First-principles data

With r²SCAN, we obtain for VMoPt (P4/mmm) a ΔEf of -0.1 eV atom⁻¹. Calculations on MgTi2CN2 (Immm) with r²SCAN yield a ΔEf of -1.3 eV atom⁻¹. Calculations on CuZn2AlS4 (I-4) with HSE06 yield a ΔEf of -1.0 eV atom⁻¹. With r²SCAN, we obtain for Sn3O2F2 (P-421c) a ΔEf of -1.8 eV atom⁻¹. Calculations on Tl3AgO2 (Ibam) with r²SCAN yield a ΔEf of -0.3 eV atom⁻¹. Calculations on Na2UTe2O10 (C2/m) with r²SCAN yield a ΔEf of -1.9 eV atom⁻¹. With PBEsol, we obtain for YRhP (P-6m2) a ΔEf of -1.3 eV atom⁻¹. With r2SCAN+rVV10, we obtain for Rb2PtI4 (P4/mmm) a ΔEf of -1.0 eV atom⁻¹.